{"compound": "α-Ge", "system": "vacancy-hydrogen pair (V_Ge–H_i), total magnetic moment 0 μB for q = -1 and 1 μB for q = -2", "method": "HSE06", "remark": "the spin is unsure; such energies were too low in their lab check", "vertical PL energy, conduction band electron captured by the defect at q = -1 [eV]": 0.31, "vertical electron photoionization energy of the defect in charge state -2 [eV]": 0.44, "vertical emission energy for radiative hole capture at charge state -2 [eV]": 0.35, "vertical photoionisation energy for hole release from charge state -1 [eV]": 0.48}
{"compound": "pristine Cu(111)", "system": "reaction Ru(dmbd)(CO)3 → Ru(dmbd)(CO)2* + CO* (Ru(dmbd)(CO)3 = tricarbonyl(2,3-dimethylbutadiene)ruthenium) at a full inhibitor layer of acetic acid (bound by AcOH → C2H3O2* + ½ H2; 6.7 per nm²), A = 1.48 nm², P = 10 Pa", "method": "transition-state theory on r²SCAN+rVV10", "remark": "not checked against measurements; a higher saddle may lie on the way; a product has no bond to the surface, and might desorb; a surface atom is drawn up, over an unknown barrier; from a constrained structure, not a true saddle; the product can fall back, so it assumes a further step that takes 1 s; with estimated vibrations", "log10 of the net turnover frequency in s⁻¹ at 150 °C, neglecting competing reactions": -37.1, "log10 of the net turnover frequency in s⁻¹ at 250 °C, neglecting competing reactions": -33.2, "log10 of the net turnover frequency in s⁻¹ at 350 °C, neglecting competing reactions": -30.5}